First-principles data

- the reaction CH2C(CH2)CH2O* → tmm* + O* on Ru(10-15), tmm: trimethylenemethane: harmonic transition-state theory on r2SCAN+rVV10//rev-vdW-DF2 (remark: the same calculation in rev-vdW-DF2 missed its lab check on barriers) log10 of the forward rate constant in s⁻¹ at 200 °C 4.2, log10 of the forward rate constant in s⁻¹ at 300 °C 5.8, log10 of the forward rate constant in s⁻¹ at 400 °C 6.9, base-10 logarithm of the per-site reverse rate constant in s⁻¹ at 300 °C and unit coverages -5.4